DFT results

When orthorhombic RbPd2F5 (space group Imma) is calculated with r2SCAN, the effective hole mass parallel to a is 0.46 m_0, the c-axis hole mass m_h,c is 12 m_0 and the b-axis hole effective mass is 18 m_0.